First-principles data

compound & symmetry & system & method & remark & result & experimental value \\
\hline
Ba5AuZn4 & P4/mmm & +1.5% uniaxial strain along [100] & DFT-r2SCAN & - & mean atomic volume 33.6 A^3/atom & - \\
Cu$_4$P$_3$S$_4$ & P$\bar{1}$ & - & DFT-PBEsol & - & theoretical electronic band gap 0.93 eV & - \\
RbCl$_3$ & R$\bar{3}$m & at the lattice parameters of KCl$_3$ & DFT-HSE06 & - & theoretical lowest direct band-gap energy E$_{dir}$ 4.321 eV & - \\
C$_{16}$H$_8$F$_2$N$_2$O$_2$ & P2$_1$/c & - & HSE06+D3(BJ) & doubtful: it includes the strain energy of another functional's geometry & formation enthalpy -0.24 eV/atom & - \\
H$_4$SnNI$_3$ & R3 & - & LAK & - & formation enthalpy -0.58 eV/atom & - \\
K$_2$AgF$_3$ & P$\bar{3}$m1 & - & rSCAN & - & theoretical lowest direct band-gap energy E$_{dir}$ 2.609 eV & - \\
tetragonal Bi3CsZn4 & P4/mmm & - & DFT-HSE06 & doubtful & D(E) averaged from about 0.2 eV below to about 0.2 eV above E$_F$ 0.106 states/eV per atom & - \\
Pb2CdS2Se & C2/m & - & RS-DDH & - & theoretical electronic band gap 0.82 eV & - \\
Mg2MnN3 & P-1 & - & PET-OMat-S (machine-learned potential) & without LO-TO splitting & maximum zone-center phonon frequency (no LO-TO splitting) 867 cm⁻¹ & - \\
W3Cr2 & P4/mmm & - & PET-OMat-S (machine-learned potential) & - & formation enthalpy 0.05 eV/atom & - \\
BaTiAs$_2$O$_8$ & P$\bar{3}$ & +3% (0001) biaxial strain & DFT-r2SCAN & - & elastic strain energy 4.804 meV/atom; average of the two in-plane principal stresses (tension taken as positive) 1.945 GPa & - \\
B20 manganese monosilicide & - & +1% (110) biaxial strain & DFT-r2SCAN & - & D(E) averaged from about 0.2 eV below to about 0.2 eV above E$_F$ 0.348 states/eV per atom; spin polarization around the Fermi energy -15.05 %; highest spin magnetic moment among all atomic sites 2.230 μB & unstrained MnSi (cubic B20, P213): ordered moment = 0.4 μB (for Mn, helimagnetic ordered state) \\
Pt4MgGa5 & Cm & +1% uniaxial strain along [001] & DFT-HSE06 & - & theoretical electronic band gap 0.00 eV & - \\
Nb$_2$Se$_3$ & P2$_1$/m & +1.2% (100) biaxial strain & DFT-HSE06 & - & D(E) averaged from about 0.2 eV below to about 0.2 eV above E$_F$ 0.284 states/eV per atom; elastic strain energy 3.298 meV/atom; average of the two in-plane principal stresses (tension taken as positive) 2.077 GPa & - \\
Li$_2$CdGeSe$_2$Te$_2$ & C2 & - & DFT-r2SCAN & - & mean atomic volume 28.2 A^3/atom & - \\
InGa$_6$P$_3$Sb$_4$ & R3m & - & DFT-r2SCAN & - & unit-cell parameter a 4.174 Å; c-axis lattice parameter 72.04 Å; calculated density 5.101 g/cm3; mean nearest-neighbour distance 2.509 Å & - \\
FeCoPt$_5$ & R3m & uniaxial strain ε = +1.5% along [0001] & EAM (force field) & - & mean atomic volume 13.9 A^3/atom & - \\
BiCrO3 & R3c & - & vdW-DF-C09 & not the ground state & net magnetization 0.60 μB/atom & BiCrO3 (C2/c): saturation moment per atom = 0.01 μB (in a saturating field, approximate weak net moment of antiferromagnet, below 120 K) \\
Zr$_4$RhMn & I422 & - & N12 & - & D(E) averaged from about 0.2 eV below to about 0.2 eV above E$_F$ 1.186 states/eV per atom & - \\
CoPd & Pm$\bar{3}$m & at the lattice parameters of CoNi & DFT-PBEsol & - & net magnetization 0.92 μB/atom & unstrained CoPd (Fm-3m): saturation moment per atom = 1.16 μB (extrapolated to 0 K and infinite field, magnetic induction) \\
MnCu$_2$SO$_6$ & R3 & - & CHGNet 0.3.0 (machine-learned potential) & - & lowest q = 0 optical phonon frequency ν$_{opt}$ (minus sign if imaginary) -39.99 cm⁻¹ & - \\
Fe$_2$CoMn$_3$ & P2/m & at 4 GPa & DFT-HSE06 & - & net magnetization 0.00 μB/atom & - \\
Hf$_4$WMn$_5$ & P4/mmm & - & PET-OMat-S (machine-learned potential) & - & bulk modulus K 160 GPa & - \\
MgSc$_2$Te$_4$ & R$\bar{3}$m & - & HSE06+D3(BJ) & - & theoretical electronic band gap 1.57 eV & - \\
GeBiTe$_3$ & R$\bar{3}$ & at the lattice parameters of SiBiTe$_3$ & HSE06+D3 & - & theoretical electronic band gap 1.00 eV & - \\
AuIn$_2$SnBi & P3m1 & - & DFT-PBEsol & - & optical reflectivity at a wavelength of 589 nm 80.48 %; refractive index n (λ = 589 nm) 1.472; k (589 nm) 4.904; refractive index n (λ = 193 nm) 0.539; k (193 nm) 1.829 & - \\
CsRbHgTe & P$\bar{4}$3m & - & DFT-r2SCAN & - & effective mass of electrons 0.36 mₑ & - \\
In2Al3As4Sb & Imm2 & - & optB88-vdW & - & formation enthalpy -0.39 eV/atom & - \\
ordered Ba$_{0.25}$Sr$_{0.5}$Ca$_{0.25}$S & Cmmm & -1% (001) biaxial strain & DFT-r2SCAN & - & mean atomic volume 27.4 A^3/atom & - \\
Ba$_4$Bi$_2$O & I4mm & - & DFT-HSE06 & - & theoretical lowest direct band-gap energy E$_{dir}$ 1.131 eV & - \\
Fe$_2$Rh$_8$Zn$_2$SnPb$_3$ & I4/mmm & uniaxial strain ε = +1.6% along [001] & DFT-r2SCAN & - & net magnetization 0.51 μB/atom & - \\
Sn3S4Te2 & P-3m1 & on the lattice of Ti3S4Te2 & DFT-HSE06 & - & theoretical electronic band gap 0.00 eV & - \\